DFT results

r²SCAN predicts that ZrZn6 (Fm-3m, no. 225) (remark: doubtful) has a density of states N(E) averaged over approximately EF ± 0.2 eV of 0.722 states/eV per atom.

r²SCAN+SOC predicts that CaZn2WAs4 (I-42m, no. 121) has a density of states N(E) averaged over approximately EF ± 0.2 eV of 0.076 states/eV per atom.

vdW-DF2 predicts that Sc2Cu2C (R-3m) has a density of states N(E) averaged over approximately EF ± 0.2 eV of 0.387 states/eV per atom.

LDA gives Ga4N3As (P3m1) (-1.5% uniaxial strain along [1-100]) a density of states N(E) averaged over approximately EF ± 0.2 eV of 0.120 states/eV per atom.

PBEsol gives WMoRu4Cu2 (Amm2, no. 38) a density of states N(E) averaged over approximately EF ± 0.2 eV of 0.955 states/eV per atom, a G_VRH of 107.4 GPa, an E_VRH of 287.1 GPa, a VRH Poisson's ratio of 0.337, a longitudinal sound velocity vl (polycrystalline) of 5.878 km s⁻¹ and a speed of sound (shear waves, polycrystal) of 2.917 km s⁻¹.

r²SCAN+D3(BJ)-ATM predicts that MoSi2-type Au2Al (I4/mmm) (+0.8% uniaxial strain along [110]) has a density of states N(E) averaged over approximately EF ± 0.2 eV of 0.226 states/eV per atom, an avg. Fermi velocity vF of 12.21 10⁵ m/s, a strain energy of 0.366 meV/atom and a uniaxial stress (+ tensile, − compressive) of 0.911 GPa.

vdW-DF-C09 gives Ti3Rh (Pm-3n, no. 223) (on the lattice of Ti3Au) a density of states N(E) averaged over approximately EF ± 0.2 eV of 1.536 states/eV per atom.

HSE06 gives Lu2IrNi3 (R-3m, no. 166) a density of states N(E) averaged over approximately EF ± 0.2 eV of 0.516 states/eV per atom, a G_VRH of 52.36 GPa, an E_VRH of 141.2 GPa, an elastic modulus C11 of 234.8 GPa, an elastic modulus C12 of 129.8 GPa and an elastic modulus C13 of 108.0 GPa.

TASK gives C2GeSi7 (Imm2) a density of states N(E) averaged over approximately EF ± 0.2 eV of 0.035 states/eV per atom.

HSE12s+SOC gives Y4AgIn (P4/mmm, no. 123) a density of states N(E) averaged over approximately EF ± 0.2 eV of 1.145 states/eV per atom.

SCAN gives TaPdNi2Ge2 (P4mm) a density of states N(E) averaged over approximately EF ± 0.2 eV of 0.483 states/eV per atom, a spin polarisation near the Fermi level of -14.69 % and a maximum atom-resolved spin moment of 0.314 μ_B.

r²SCAN gives Pt2CuZn (I4/mmm, no. 139) a density of states N(E) averaged over approximately EF ± 0.2 eV of 0.337 states/eV per atom, an avg. Fermi velocity vF of 8.379 10⁵ m/s, a ħω_p (directional average) of 7.151 eV, a ħω_p,ab of 6.974 eV, an ωp ∥ c of 7.492 eV and an orientation-averaged ρλ product of 9.041 10⁻¹⁶ Ω m².

LDA gives MnCo (Pm-3m) a density of states N(E) averaged over approximately EF ± 0.2 eV of 1.029 states/eV per atom, an avg. Fermi velocity vF of 2.926 10⁵ m/s, a spin polarisation near the Fermi level of 77.10 % and a maximum atom-resolved spin moment of 2.567 μ_B.

r²SCAN predicts that Zr3V2Zn (P4/mmm, no. 123) (remark: not the ground state; doubtful) has a density of states N(E) averaged over approximately EF ± 0.2 eV of 1.494 states/eV per atom.

r²SCAN gives MnNi5 (P4/mmm, no. 123) (remark: not the ground state) a density of states N(E) averaged over approximately EF ± 0.2 eV of 0.906 states/eV per atom, a spin polarisation near the Fermi level of -65.73 % and a maximum atom-resolved spin moment of 3.695 μ_B.

HSE06 gives Mg2LaAg (F-43m, no. 216) a density of states N(E) averaged over approximately EF ± 0.2 eV of 0.483 states/eV per atom, an avg. Fermi velocity vF of 3.618 10⁵ m/s, a G_VRH of 19.91 GPa, an E_VRH of 52.22 GPa, an elastic modulus C11 of 66.34 GPa and an elastic modulus C12 of 36.12 GPa.